First-principles data

- V_O–N complex near the a-Al₂O₃/a-InGa₃Zn₂O₈ interface, 0.8 Å into the amorphous InGa3Zn2O8 from interface 2: HSE06 hybrid DFT (remark: one site in one model) total spin magnetisation in charge state +3 0.00 μB, shortest bond length of the N atom, to O, charge state +3 1.206 Å, partial charge of the nitrogen atom from intrinsic atomic orbitals, charge state +3 -0.05 e